Task: estimate the r2SCAN+rVV10 result for orthorhombic RbB₅O₆(OH)₄·2H₂O (Aea2).
Answer: density-of-states mass md* for holes 10 m0, effective density of states in the valence band at 300 K 8.5e+20 cm⁻³ and energy separation ΔE to the next valence band 0.00 eV

Task: estimate the HSE06 hybrid DFT result for Ca2FeAlPO3 (P4/nmm).
Answer: density-of-states mass md* for holes 1.2 m0 and effective density of states in the valence band at 300 K 3.1e+19 cm⁻³

Q: What does r2SCAN+rVV10 give for triclinic YAsS₄ (P-1)?
A: The density-of-states mass md* for holes is 3.6 m0, the effective density of states in the valence band at 300 K is 1.7e+20 cm⁻³ and the energy separation ΔE to the next valence band is 0.11 eV.

Q: What does r2SCAN+rVV10 give for C8H6CuN3 (P21/c)?
A: The density-of-states mass md* for holes is 10 m0, the effective density of states in the valence band at 300 K is 8.1e+20 cm⁻³ and the energy separation ΔE to the next valence band is 0.00 eV.